Simulation summary

rhombohedral LiSc$_3$Pa$_3$S$_8$ (lithium scandium protactinium sulfide) (R$\bar{3}$m) was studied in DFT (r2SCAN), where its calculated band gap equals 0.0 eV.